First-principles data

hybrid DFT (HSE06) run on olivine-type Mg2SnS4, fluorine substituting for sulfur (F_S), Wyckoff position 8d at (0.17, 0.5, 0.24) (remark: further charges may be stable) finished: E(+1/−1) - E_VBM = 1.93 eV, E_CBM - E(+1/−1) = 1.31 eV
DD-RSH-CAM run on 4H-SiC, nitrogen substituting for carbon (N_C), 2b site (1/3, 2/3, 0.44) (remark: further charges may be stable) finished: E(+1/0) - E_VBM = 3.31 eV, E_CBM - E(+1/0) = 0.05 eV; vs experiment: SiC (4H, P63mc): defect level below the conduction band = 0.033 eV (for N, donor, shallow h site), defect level below the conduction band = 66 meV (for N, donor, hexagonal site, photoluminescence)
hybrid DFT (HSE06) run on V2O5 [Cmcm], hydrogen interstitial (H_i) (remark: further charges may be stable) finished: E(+1/0) - E_VBM = 2.87 eV, E_CBM - E(+1/0) = 0.83 eV
PBE0 run on β-Ga2O3 [C2/m], carbon-carbon pair (C_O–C_O) (remark: C_O–C_O(+4) may not be converged; the host may rearrange around C_O–C_O(+4)) finished: E(+4/+2) - E_VBM = 2.04 eV
DD-RSH-CAM run on BaZn2Si2O7 [Cmcm], barium-on-zinc antisite (Ba_Zn) finished: E(+2/+1) - E_VBM = 0.61 eV, E_CBM - E(+2/+1) = 7.04 eV, E(+1/0) - E_VBM = 1.61 eV, E_CBM - E(+1/0) = 6.04 eV
hybrid DFT (HSE06) run on RbHfF5 [Cmce], rubidium self-interstitial (Rb_i) (remark: further charges may be stable) finished: E(+1/0) - E_VBM = 8.47 eV, E_CBM - E(+1/0) = 0.64 eV
r²SCAN with HSE06 band edges run on scheelite-type KIO4, fluorine substituting for oxygen (F_O) finished: E(+1/0) - E_VBM = 2.38 eV, E_CBM - E(+1/0) = 2.06 eV, E(0/−1) - E_VBM = 2.66 eV, E_CBM - E(0/−1) = 1.77 eV
hybrid DFT (HSE06) run on Sr2ZnBiP [P21/m], oxygen substituting for bismuth (O_Bi) finished: E(+1/−1) - E_VBM = 0.29 eV, E_CBM - E(+1/−1) = 0.55 eV, E(−1/−2) - E_VBM = 0.62 eV, E_CBM - E(−1/−2) = 0.22 eV
DD-RSH-CAM run on Bi2In4S9 [P-3c1], hydrogen interstitial (H_i) finished: E(+1/−1) - E_VBM = 1.73 eV, E_CBM - E(+1/−1) = 0.31 eV
r²SCAN with HSE06 band edges run on AgZn2GaSe4 [I-42m], magnesium substituting for gallium (Mg_Ga) (remark: further charges may be stable) finished: E(0/−1) - E_VBM = 0.13 eV, E_CBM - E(0/−1) = 1.71 eV
hybrid DFT (HSE06) run on BaAl(BO3)F2 [P-62c], vacant oxygen site (Va_O) (remark: further charges may be stable) finished: E(+2/0) - E_VBM = 3.94 eV, E_CBM - E(+2/0) = 4.37 eV, E(0/−1) - E_VBM = 7.58 eV, E_CBM - E(0/−1) = 0.72 eV, E(−1/−2) - E_VBM = 7.66 eV, E_CBM - E(−1/−2) = 0.64 eV
hybrid DFT (HSE06) run on ZnBeGe2N4 [I-4], oxygen substituting for nitrogen (O_N) finished: E(+1/−1) - E_VBM = 3.25 eV, E_CBM - E(+1/−1) = 0.57 eV
hybrid DFT (HSE06) run on CuGaOS [P21/c], Fe on Cu's site finished: E(+1/0) - E_VBM = 1.26 eV, E_CBM - E(+1/0) = 0.08 eV
hybrid DFT (HSE06) run on Ca3AlN3 [P21/c], calcium-on-aluminum antisite (Ca_Al) finished: E(+3/+2) - E_VBM = 0.42 eV, E_CBM - E(+3/+2) = 3.22 eV, E(0/−1) - E_VBM = 0.65 eV, E_CBM - E(0/−1) = 2.99 eV
r²SCAN with HSE06 band edges run on AgBiSCl2 [Cmcm], fluorine substituting for sulfur (F_S) finished: E(+1/0) - E_VBM = 1.55 eV, E_CBM - E(+1/0) = 0.41 eV, E(0/−1) - E_VBM = 1.65 eV, E_CBM - E(0/−1) = 0.31 eV
hybrid DFT (HSE06) run on BaAu2SnS4 [C2221], gold-on-barium antisite (Au_Ba) finished: E(0/−1) - E_VBM = 0.20 eV, E_CBM - E(0/−1) = 1.27 eV
DD-RSH-CAM run on BaGaAlTe4 [P4/nbm], vacant tellurium site (Va_Te) (remark: further charges may be stable) finished: E(+2/+1) - E_VBM = 0.94 eV, E_CBM - E(+2/+1) = 1.06 eV, E(+1/0) - E_VBM = 1.09 eV, E_CBM - E(+1/0) = 0.91 eV
hybrid DFT (HSE06) run on trirutile MgTa2O6, tantalum-on-magnesium antisite (Ta_Mg) (remark: further charges may be stable) finished: E(+3/+2) - E_VBM = 3.84 eV, E_CBM - E(+3/+2) = 0.56 eV, E(+2/+1) - E_VBM = 4.01 eV, E_CBM - E(+2/+1) = 0.39 eV
hybrid DFT (HSE06) run on CuAu-ordered GaAs0.5P0.5, phosphorus self-interstitial (P_i) finished: E(+1/0) - E_VBM = 0.77 eV, E_CBM - E(+1/0) = 1.12 eV, E(0/−1) - E_VBM = 1.01 eV, E_CBM - E(0/−1) = 0.88 eV
hybrid DFT (HSE06) run on Ag2GeS3 [Cmc21], Ge on S's site, site 4a at 0 0.36 0.83 (remark: further charges may be stable) finished: E(0/−1) - E_VBM = 1.09 eV, E_CBM - E(0/−1) = 0.54 eV
hybrid DFT (HSE06) run on orpiment (As2S3), vacant sulfur site (Va_S), on the 4e position, fractional coordinates 0.39, 0.62, 0.9 (remark: further charges may be stable) finished: E(+2/0) - E_VBM = 0.52 eV, E_CBM - E(+2/0) = 2.20 eV, E(0/−2) - E_VBM = 2.30 eV, E_CBM - E(0/−2) = 0.43 eV
r²SCAN+rVV10 with HSE06 band edges run on ordered Mg0.2Cd0.8S [I-4], aluminum substituting for magnesium (Al_Mg) finished: E(+1/0) - E_VBM = 2.54 eV, E_CBM - E(+1/0) = 0.04 eV
DD-RSH-CAM run on 2H-MoTe2, molybdenum self-interstitial (Mo_i) finished: E(+2/+1) - E_VBM = 0.26 eV, E_CBM - E(+2/+1) = 0.88 eV
hybrid DFT (HSE06) run on BaZn2O3 [Immm], oxygen self-interstitial (O_i) finished: E(0/−2) - E_VBM = 1.87 eV, E_CBM - E(0/−2) = 1.28 eV
r²SCAN with HSE06 band edges run on MgGa2SiAs4 [I-42m], vacant silicon site (Va_Si) (remark: further charges may be stable) finished: E(+2/0) - E_VBM = 0.56 eV, E_CBM - E(+2/0) = 0.99 eV, E(0/−1) - E_VBM = 1.07 eV, E_CBM - E(0/−1) = 0.48 eV, E(−1/−2) - E_VBM = 1.16 eV, E_CBM - E(−1/−2) = 0.39 eV
hybrid DFT (HSE06) run on ZrO2 [Pca21], zirconium self-interstitial (Zr_i) (remark: further charges may be stable) finished: E(+4/+2) - E_VBM = 3.59 eV, E_CBM - E(+4/+2) = 1.91 eV, E(+2/+1) - E_VBM = 3.67 eV, E_CBM - E(+2/+1) = 1.84 eV, E(+1/0) - E_VBM = 4.00 eV, E_CBM - E(+1/0) = 1.51 eV
hybrid DFT (HSE06) run on ZnO, tin-tin pair (Sn_Zn–Sn_Zn) (remark: at or just beyond a band edge in HSE06) finished: E(+2/0) - E_VBM = 2.67 eV, E_CBM - E(+2/0) = -0.14 eV
hybrid DFT (HSE06) run on laurionite-type Ba(OH)I, hydrogen self-interstitial (H_i) finished: E(+1/−1) - E_VBM = 3.50 eV, E_CBM - E(+1/−1) = 1.77 eV
r²SCAN with HSE06 band edges run on Ba2Bi2O5 [P21/c], nickel substituting for bismuth (Ni_Bi) finished: E(+3/+1) - E_VBM = 0.39 eV, E_CBM - E(+3/+1) = 2.54 eV, E(+1/0) - E_VBM = 0.75 eV, E_CBM - E(+1/0) = 2.19 eV, E(0/−1) - E_VBM = 1.35 eV, E_CBM - E(0/−1) = 1.59 eV
hybrid DFT (HSE06) run on Na8GeAs4 [Fd-3m], O on As's site finished: E(+1/0) - E_VBM = 0.68 eV, E_CBM - E(+1/0) = 0.02 eV
DFT (r2SCAN) run on bixbyite Y2O3, fluorine-zirconium pair (F_O–Zr_Y) finished: E(+2/+1) - E_VBM = 3.76 eV, E(+1/0) - E_VBM = 3.96 eV, E(0/−1) - E_VBM = 4.51 eV, E(−1/−2) - E_VBM = 4.80 eV
hybrid DFT (HSE06) run on CaAl2Si2-type BaCd2As2, indium substituting for cadmium (In_Cd) finished: E(+1/0) - E_VBM = 0.98 eV, E_CBM - E(+1/0) = 0.00 eV